Calculated properties

1. B2SbAs (P-4m2): AM05 modulus of rigidity (Hill average) 102.5 GPa, Young's modulus E in the Hill approximation 238.9 GPa, BSb–BAs mixing energy (F-43m endmembers as reference) 61.71 meV/atom, ν_H 0.166, isotropic aggregate V_P 6.657 km/s, transverse acoustic velocity v_T in polycrystalline form 4.214 km/s
2. LiFeP (P4/nmm), Mn substituting for Fe, 1 in 8: vdW-DF DOS near E_F (about ±0.4 eV) 0.529 states/eV per atom, spin polarisation of the electronic states near the Fermi level -13.38 %, M_tot per cell 1.752 Bohr magnetons, largest atomic spin magnetic moment 1.365 Bohr magnetons
3. CoFe (Cmmm), (100) surface, 6.9 Å film: DFT-PBE DOS near E_F (about ±0.2 eV) 0.979 states/eV per atom, spin polarisation of the electronic states near the Fermi level -80.86 %, largest atomic spin magnetic moment 3.043 Bohr magnetons
4. GaAl2P3 (P3m1), (11-20) surface, 5.8 Å film: HSE06@PBE computed band-gap energy 1.15 eV